r2SCAN predicts that a KNb$_{4}$O$_{4}$N(0 0 1) slab (P4/mmm) has a work function of 1.79 eV.
r2SCAN predicts that a Cu$_{2}$NiSi(1 0 1) slab (Cmce) (ISPIN = 1) has a work function of 4.75 eV.
r2SCAN+rVV10 predicts that Na2La2Hg3 (I4/mmm) (remark: the magnetic order is undecided) has a largest atomic moment of 0.10 μB, a magnetisation of 0.03 T and a size of the spin polarisation at Fermi level of 11 %.
r2SCAN+U predicts that YFe$_{2}$O$_{5}$ (P2$_{1}$/c) has a volume of 11.2 Å³/atom.